Calculated properties

We ran DFT (r2SCAN) on LaPt3Au2 (space group P6/mmm) and found that its La 5d partial density of states at the Fermi level per eV per La atom is 0.39, its La 4f partial density of states at the Fermi level per eV per La atom is 0.050, its Pt 5d partial density of states at the Fermi level per eV per Pt atom is 0.43 and its Au 5d partial density of states at the Fermi level per eV per Au atom is 0.083.